First-principles data

## gas-phase GaH(AsH₃) fragmentation yielding GaH and AsH₃
PBE0-D3(BJ)//ωB97X-D3(BJ) results
remark: not checked against measurements
bond dissociation energy at 0 K: 0.25 eV

## gas-phase dissociation La(OMe) → La + OCH3
B2GP-PLYP-D3(BJ)//ωB97X-D3(BJ) results
remark: not checked against measurements; spin-contaminated; an atom's spin-orbit lowering may be too small
bond dissociation energy at 0 K: 5.03 eV

## gas-phase dissociation Ti(MeCp)Br3 → Ti(MeCp)Br2 + Br
B2GP-PLYP-D3(BJ)//ωB97X-D3(BJ) results
remark: not checked against measurements
bond dissociation energy at 0 K: 3.36 eV

## dissociation of CH₃I into CH₃ and I in the gas phase
B2GP-PLYP-D3(BJ)//ωB97X-D3(BJ) results
remark: not checked against measurements
bond dissociation energy at 0 K: 2.28 eV

## gas-phase dissociation NiCl2(thf) → NiCl2 + THF, thf: tetrahydrofuran
B2GP-PLYP-D3(BJ)//ωB97X-D3(BJ) results
remark: not checked against measurements
bond dissociation energy at 0 K: 1.16 eV

## gas-phase dissociation SnMe2(CF3) → SnMe2 + CF3
ωB97M-V//ωB97X-D3(BJ) results
remark: not checked against measurements
bond dissociation energy at 0 K: 1.78 eV

## the gas-phase dissociation SiCpMe3 → SiCpMe2 + CH3
ωB97M-V//ωB97X-D3(BJ) results
remark: not checked against measurements
bond dissociation energy at 0 K: 4.02 eV

## the gas-phase dissociation AlMe3(SMe2) → AlMe2(SMe2) + CH3
ωB97M-V//ωB97X-D3(BJ) results
remark: not checked against measurements
bond dissociation energy at 0 K: 3.75 eV